## tetragonal STO in I4/mcm, Sc_Ti-Sc_Ti pair, charge 0, atom: Sc with 6 O at 1.98 to 2.55 Å, part of the defect
r2SCAN ΔSCF results
remark: such values missed their lab check, which had only other elements
Sc 2p binding energy minus that of scandium substituting for titanium in charge state -1: 0.08 eV
initial-state contribution to the Sc 2p core-level shift relative to substitutional Sc on the Ti site in charge state -1: 0.14 eV
final-state contribution to the Sc 2p core-level shift relative to Sc on the Ti site in charge state -1: -0.06 eV

## amorphous GaZnO_x (Ga/Zn = 1/5), O atom (bonded to 1 Ga and 2 Zn; 2.77 Å from the defect) at an O vacancy with one H 2.3 Å away (charge -1; as H on metal; the missing O was bonded to 1 Ga and 3 Zn; the metals nearest to the vacant site are Zn at 1.3 Å, Ga at 1.5 Å, Zn at 2.0 Å, Zn at 2.4 Å and Zn at 3.5 Å)
HSE06 on r2SCAN geometries results
remark: such values missed their lab check; a learned potential made the glass; metals trap two of the electrons, and in HSE06 such forms are almost never as stable as charge +1
nuclear quadrupole coupling constant C_Q of ¹⁷O: 4.74 MHz

## product complex of the gas-phase abstraction Rh(MeCp)(chd) + O → Rh(cyclo[C(CH2)CHCHCHCH])(chd) + OH, triplet; chd: 1,3-cyclohexadiene
PW6B95-D3(BJ)//ωB97X-D3(BJ) results
remark: not checked against measurements
enthalpy change from the free reactants at 298 K: -193.3 kJ/mol

## GaAs (gallium arsenide) in F-43m, O interstitial at the Ga core of the vacancy-type Frank partial, b = 1/3⟨111⟩, ξ = ⟨110⟩, SF plane (111), best core geometry from the search, supercell length 16.0 Å per defect along the line
r2SCAN meta-GGA results
remark: not checked against measurements
0/-2 charge-state transition energy at the dislocation core, referenced to the bulk valence band edge: 0.67 eV